[LAK on r²SCAN geometries] glassy InGaZnO₄, Zn atom (bonded to 4 O; 3.47 Å from the defect) at an O vacancy (charge +2; the missing O was bonded to 1 In, 1 Ga and 2 Zn; nearest metals Zn at 1.9 Å, Ga at 2.1 Å, Zn at 2.5 Å, In at 3.0 Å and Ga at 3.1 Å) (remark: such values missed their lab check; a learned potential made the glass): QCC C_Q for Zn-67 = -30.8 MHz